Relaxed structures from a DFT study of the recoil ejection of MoF from the surface of a monolayer of MoS2, then modified (S replaced by F: 8.6 per nm²); 2 Mo-F and 2 F-Mo bonds to the surface and whose Mo lies 1.90 Å below the highest atom

They can include metastable forms, forms that only their symmetry keeps from distorting, and reference structures, such as a clean host or a free molecule. Many lattices were held, and may come from another functional. Learned potentials proposed many of the starting structures, and made any amorphous part.

A slab (12 F, 16 Mo and 20 S atoms), relaxed in r2SCAN:
48
Lattice="12.6927 0 0 -6.3464 10.9922 0 0 0 17.3" pbc="T T F"
S 4.63 0.981 1.806
S 10.977 0.985 1.814
S 1.452 6.48 1.799
S 7.793 6.481 1.803
S 0.071 3.67 1.919
S 6.418 3.67 1.923
S -3.119 9.162 1.918
S 3.231 9.162 1.92
S 1.496 0.893 2.131
S 7.847 0.89 2.129
S -1.682 6.383 2.121
S 4.666 6.381 2.129
S 3.206 3.692 2.27
S 9.546 3.693 2.273
S 0.022 9.192 2.267
S 6.365 9.192 2.277
Mo -0.38 1.948 3.462
Mo 5.969 1.941 3.458
Mo 1.399 4.854 3.472
Mo 7.743 4.853 3.477
Mo -3.557 7.429 3.455
Mo 2.79 7.428 3.455
Mo -1.79 10.337 3.474
Mo 4.556 10.339 3.479
Mo 3.227 1.609 3.583
Mo 9.569 1.609 3.588
Mo -1.271 4.555 3.619
Mo 5.076 4.553 3.625
Mo 0.045 7.105 3.571
Mo 6.39 7.105 3.58
Mo -4.45 10.056 3.624
Mo 1.895 10.053 3.623
F 1.457 2.707 4.49
F 7.797 2.69 4.498
F -1.725 8.199 4.486
F 4.617 8.192 4.497
F 0.043 0.115 4.616
F 6.388 0.103 4.612
F -3.122 5.602 4.615
F 3.217 5.596 4.616
F 4.603 2.814 4.903
F 10.937 2.826 4.903
F 1.409 8.314 4.892
F 7.764 8.316 4.898
S 3.245 0.001 5.357
S 0.073 5.503 5.35
S 6.421 5.503 5.358
S 3.241 10.991 5.361
